{"compound": "cubic NdPt2 (111) on top of trigonal La2O2S (0001)", "method": "r2SCAN+rVV10 with HSE06 band edges", "remark": "this method failed a lab check: a barrier's change between two metals on one substrate; 4f levels left out", "electron barrier [eV]": 0.91, "hole barrier [eV]": 3.17}
{"compound": "Pb5Zr2Ti3O15", "space_group": "Pmm2, #25", "system": "electrons as charge carriers", "method": "r2SCAN with spin–orbit coupling", "Seebeck coefficient at 300 K (doping 1e+18 per cm³) [μV/K]": -655, "Seebeck coefficient at 300 K (doping 1e+19 per cm³) [μV/K]": -457, "Seebeck coefficient at 300 K (doping 1e+20 per cm³) [μV/K]": -260, "Seebeck coefficient at 300 K (doping 1e+21 per cm³) [μV/K]": -59}
{"compound": "BaAuS6", "space_group": "P-1, #2", "method": "r2SCAN+rVV10", "field gradient Vzz (Au) [×10²¹ V/m²]": 27.9, "field gradient's asymmetry (Au)": 0.37}
{"compound": "HfZrAu2Ga2", "space_group": "P-6m2, #187", "system": "Au-197 Moessbauer spectrometry", "method": "DFT-r2SCAN", "quadrupole splitting (Au) [mm/s]": 0.50, "field gradient Vzz (Au) [×10²¹ V/m²]": 4.71, "field gradient's asymmetry (Au)": 0.00}